Compound & System & Method & Remark & Result \\
\hline
amorphous Ga-Zn-O with Ga:Zn = 1:5 & interstitial H (charge +1) & r²SCAN & not checked against measurements; a learned potential made the glass; with the core hole its sign may differ; some sites include a lasting rearrangement of the glass & 1σ of the initial-state O 1s ΔBE across 28 sites (mean over non-OH O within 4 Å of the defect, vs. the same atoms without the defect) 0.08 eV \\
amorphous In-Ga-Zn-O (In:Ga:Zn = 4:1:1) & O vacancy holding two H (charge +2) & r²SCAN & not checked against measurements; a learned potential made the glass; with the core hole its sign may differ; some sites aren't minima in HSE06; some sites include a lasting rearrangement of the glass & 1σ of the initial-state O 1s ΔBE across 7 sites (mean over non-OH O within 4 Å of the defect, vs. the same atoms without the defect) 0.06 eV \\
amorphous In-Ga-O with In:Ga = 1:1 & O vacancy holding two H (charge +2) & r²SCAN & not checked against measurements; a learned potential made the glass; with the core hole its sign may differ; some sites aren't minima in HSE06 & 1σ of the initial-state O 1s ΔBE across 8 sites (mean over non-OH O within 4 Å of the defect, vs. the same atoms without the defect) 0.05 eV \\
amorphous In-Ga-O with In:Ga = 2:1 & O vacancy (charge +2) & r²SCAN & not checked against measurements; a learned potential made the glass; with the core hole its sign may differ; some sites aren't minima in HSE06; some sites include a lasting rearrangement of the glass & 1σ scatter of initial-state O 1s core-level binding-energy shifts over 35 sites, each averaged over the O within 4 Å of the defect, with respect to the same atoms in the defect-free structure 0.12 eV \\